Calculations on IrCoLuGe2 in I-4m2 (under biaxial strain of -1.5% in the (001) plane) with DFT-r2SCAN (remark: without LO-TO splitting) yield a highest zone-center phonon frequency of 303 cm⁻¹.
Calculations on LuLaZnSiO6 in R3 with optB86b-vdW yield a theoretical band gap of 4.3 eV.
Calculations on Hg3Mg4O7 in I4/mmm with PET-OMAD-S (machine-learned potential) yield a lowest optical phonon at the zone centre (negative if imaginary) of 17.90 cm⁻¹.
With DFT-PBEsol, we obtain for Cd3MgS3Se in P3m1 (under biaxial strain of -1.2% in the (0001) plane) a volume of 25 Å³ per atom.
Calculations on Mo3TaW2 in P4mm (in the unit cell of Ti2TaMo3) with DFT-r2SCAN yield a density of states within about 0.2 eV of the Fermi level of 0.467 states/eV per atom, a Drude plasma energy (mean over directions) of 6.914 eV, a Drude plasma energy (in the basal plane) of 7.056 eV, a Drude plasma energy (along c) of 6.622 eV, a resistivity times mean free path, ρλ (mean over directions) of 8.893 10⁻¹⁶ Ω m² and a resistivity times mean free path, ρλ (in the basal plane) of 8.727 10⁻¹⁶ Ω m².
Calculations on Ni2YGe2 in I4/mmm with DFT-r2SCAN yield a volume of 16 Å³ per atom.
Calculations on PbSrSO6 in P312 with DFT-HSE06 yield a theoretical smallest direct gap of 3.290 eV.
Calculations on GaCs2AgF6 in P-3m1 with DFT (LDA) yield a theoretical band gap of 2.9 eV.
With BEEF-vdW, we obtain for Cu2Sc2Ba3O5Te2 in I4/mmm a formation energy of -2.4 eV per atom.
With mBJ, we obtain for Mg6SiO8 in Fm-3m a theoretical smallest direct gap of 7.309 eV.
With DFT-HSE06, we obtain for NaZrPO5 in C2/c (remark: doubtful: it includes the strain energy of another functional's geometry) a formation energy of -2.9 eV per atom.
With GLLB-SC, we obtain for TlMgAs in P4/nmm a mean electron effective mass of 0.19 electron masses.
Calculations on FeN in I4/mmm with PBEsol+SOC yield a density of states within about 0.4 eV of the Fermi level of 1.152 states/eV per atom, a largest spin moment on one atom of 1.949 μB and a largest orbital moment on one atom, in size of 0.039 μB.
With DFT-PBEsol, we obtain for Sn3Cd7 in C2/m a lowest optical phonon at the zone centre (negative if imaginary) of 31.98 cm⁻¹.
Calculations on CaZnSi2N4 in I-4 with DFT-PBEsol (remark: doubtful) yield a hole mass (harmonic mean over directions) of 3.112 m_e.
With DFT-PBEsol, we obtain for LaScSi2 in Amm2 a lowest optical phonon at the zone centre (negative if imaginary) of 155.6 cm⁻¹, an electron-phonon coupling constant λ of 0.346 and an electrons' mean free path at 300 K of 4.088 nm.